Calculated properties

1. Ti9Fe4Ir3Bi2 in Imm2: r2SCAN density 9.32 g/cm³, cohesive energy 5.27 eV/atom, states at Fermi level 0.48 per eV per atom
2. π-tin selenide: r2SCAN+rVV10 density 5.93 g/cm³, energy above competing phases 16 meV/atom, cohesive energy 3.55 eV/atom; vs experiment: SnSe (Pnma): density = 6.179 g/cm³, cohesive energy = 619 kJ/mol (heats of formation)
3. LiCuMg11Zn15Te27 in R3m: r2SCAN density 4.79 g/cm³, cohesive energy 2.69 eV/atom
4. Ag4Cd2Al3 in R3m: r2SCAN density 7.81 g/cm³, energy above competing phases 27 meV/atom, cohesive energy 2.73 eV/atom, states at Fermi level 0.19 per eV per atom